{"formula": "hexagonal InY4N3", "sg": "P63/mmc", "xc": "r2SCAN+rVV10", "D_calc [g/cm^3]": 6.01, "formation energy ΔEcp relative to the most competing phases [meV per atom]": 33, "energy of cohesion [eV per atom]": 5.96, "total density of states (TDOS) at EF [per eV per atom]": 0.23}
{"formula": "tetragonal Ti4CN3", "sg": "I4/mmm", "case": "(1 0 0) facet", "xc": "RPBE", "CO adsorption energy (RPBE) [eV]": -0.55}
{"formula": "tetragonal GeSiS4", "sg": "I-4", "case": "(1 1 0) facet", "xc": "r2SCAN+rVV10", "non-dissociative H2O adsorption energy E_ads with the chosen functional [eV]": -0.92}
{"formula": "monoclinic Ga2Ba6O", "sg": "P21/c", "case": "(0 0 1) facet", "xc": "DFT (r2SCAN)", "surface energy γ [J m⁻²]": 0.43}
{"formula": "K4MgF6", "sg": "R-3c", "xc": "r2SCAN+rVV10", "calculated bandgap energy [eV]": 7.00}
{"formula": "rhombohedral Ga3Au3Li", "sg": "R3m", "xc": "DFT (r2SCAN)", "net magnetic moment μ [μB per atom]": 0.00}
{"formula": "monoclinic Ta5ScC5", "sg": "Cm", "xc": "DFT (r2SCAN)", "heat of formation [eV per atom]": -0.80}
{"formula": "orthorhombic Sn2RuLa", "sg": "Cmcm", "xc": "DFT (r2SCAN)", "V/N [Å³ per atom]": 23.6}
{"formula": "orthorhombic HfIr2Si", "sg": "Pnma", "xc": "DFT (r2SCAN)", "remark": "with spin-orbit coupling", "formation energy ΔEcp relative to the most competing phases [meV per atom]": 44}
{"formula": "alpha-diplatinum silicide", "xc": "r2SCAN+rVV10", "net magnetic moment μ [μB per atom]": 0.00}
{"formula": "zircon-type ScAsO4", "sg": "I41/amd", "xc": "G₀W₀@r2SCAN (with r2SCAN's spin-orbit coupling added)", "minimum vertical band gap from one-shot GW with spin-orbit coupling [eV]": 6.88, "calculated G0W0+SOC direct–fundamental gap difference [eV]": 0.00}
{"formula": "Mn2Pd5In", "sg": "Pbam", "xc": "DFT (r2SCAN)", "G [GPa]": 58, "E [GPa]": 155}
{"formula": "orthorhombic AgCaLi2", "sg": "Pnna", "case": "(1 0 1) facet", "xc": "DFT (r2SCAN)", "WF [eV]": 2.78}
{"formula": "cubic Bi2Au", "sg": "Pa-3", "case": "neutral Bi vacancy defect", "xc": "r2SCAN+rVV10", "vacancy-induced change in total magnetic moment [μ_B]": 0.00}
{"formula": "CsCl-type PdLi", "sg": "Pm-3m", "xc": "DFT-PBEsol", "heat of formation [eV per atom]": -0.36}
{"formula": "Co3Pd2", "sg": "I4/mmm", "xc": "DFT (r2SCAN)", "V/N [Å³ per atom]": 12.7}
{"formula": "TiTa2N", "sg": "P4/nmm", "case": "neutral N vacancy, N-rich", "xc": "DFT (r2SCAN)", "defect formation energy [eV]": 3.55}
{"formula": "tetragonal GaZnAgS3", "sg": "I-42d", "xc": "GLLB-SC", "electronic band gap (DFT, GLLB-SC) [eV]": 2.46}
{"formula": "monoclinic Sn2Ni2Sm", "sg": "P21/m", "case": "(1 0 1) facet, spin-unpolarized", "xc": "DFT (r2SCAN)", "WF [eV]": 3.54}
{"formula": "orthorhombic MgLi2SiSe4", "sg": "Pmn21", "case": "neutral Se vacancy defect", "xc": "DFT (r2SCAN)", "vacancy-induced change in total magnetic moment [μ_B]": 0.00}
{"formula": "orthorhombic Ti3CaO7", "sg": "Pnma", "case": "Ru replacing Ca", "xc": "the study of a defect in HSE06 (in r2SCAN's lattice)", "HSE06 donor charge transition level below the conduction band minimum [eV]": 1.64, "defect acceptor ionization energy EA − EV calculated with HSE06 [eV]": 4.60, "deepest defect transition level measured from the nearer of the VBM and CBM (HSE06) [eV]": 1.82}
{"formula": "trigonal HfSc2N3", "sg": "P-3m1", "xc": "DFT (r2SCAN)", "surface formation energy of the most favourable termination of the easiest face at the N-rich extreme [J m⁻²]": 1.52, "N-rich-limit work function ϕ of the energetically favoured termination of the easiest-to-form face [eV]": 2.02}
{"formula": "Sc4Pd2In5", "sg": "P2/m", "xc": "DFT (r2SCAN)", "V/N [Å³ per atom]": 21.3}
{"formula": "tetragonal neodymium arsenate (NdAsO4)", "sg": "I41/amd", "xc": "r2SCAN+rVV10", "D_calc [g/cm^3]": 5.52, "formation energy ΔEcp relative to the most competing phases [meV per atom]": 20}
{"formula": "cubic Hf3SiO8", "sg": "P-43m", "case": "(1 1 0) facet", "xc": "DFT (r2SCAN)", "surface energy γ [J m⁻²]": 2.05}
{"formula": "monoclinic BiBaAs2", "sg": "C2/m", "xc": "HSE06 with spin-orbit coupling", "calculated bandgap energy [eV]": 0.00}
{"formula": "Ag2SiF6", "sg": "P-3m1", "case": "(0001) surface", "xc": "band alignment in G0W0 (on r2SCAN's bands)", "remark": "about 0.3 eV more on a face of like energy; the crystal distorts in a learned potential", "G₀W₀ ionisation potential (IP) [eV]": 9.36, "G0W0 electron affinity of the most stable surface [eV]": 3.22}
{"formula": "Co2CrAl", "sg": "Fm-3m", "case": "(110) surface", "xc": "DFT (r2SCAN)", "r2SCAN molecular adsorption energy of NH3 [eV]": -1.17}
{"formula": "MgSb4O8", "sg": "P1", "xc": "DD-r2SCANH with spin-orbit coupling", "calculated bandgap energy [eV]": 4.54}
{"formula": "tetragonal AlZn2AgTe4", "sg": "I-42m", "xc": "r2SCAN+rVV10", "D_calc [g/cm^3]": 5.52, "formation energy ΔEcp relative to the most competing phases [meV per atom]": 5, "energy of cohesion [eV per atom]": 3.00}
{"formula": "orthorhombic Co(H2PO2)Cl·H2O", "sg": "Pbca", "xc": "DFT (r2SCAN)", "net magnetic moment μ [μB per atom]": 0.00}
{"formula": "kesterite ZnAg2SiSe4", "xc": "DD-r2SCANH with spin-orbit coupling", "calculated bandgap energy [eV]": 2.19}